Calculated properties

According to r2SCAN meta-GGA, rhombohedral RuRh2Pd (R-3m) has a formation energy of 0.0 eV per atom.
According to TPSS, a Co_{Ni} center in cubic Li2NiIn (F-43m) (Co doping level: 12.5%) has an electronic DOS in a window of about ±0.4 eV centered on the Fermi energy of 0.498 states/eV per atom, a spin polarization around the Fermi energy of -8.70 %, a cell spin magnetic moment of 1.53 Bohr magnetons and a max. atomic spin moment m_s of 1.252 Bohr magnetons.
At the HISS level, the (100) orthorhombic ZrNiSi2 surface (Cmcm) (d_slab = 9.2 Å) shows an electronic DOS in a window of about ±0.2 eV centered on the Fermi energy of 0.360 states/eV per atom.
At the HSE06 hybrid DFT level, Ru substituting for V in TaVO5 (Pnma) (1 in 4) shows a calculated gap between the highest occupied and lowest unoccupied levels of 1.372 eV, a cell spin magnetic moment of 1 Bohr magnetons and a max. atomic spin moment m_s of 0.472 Bohr magnetons.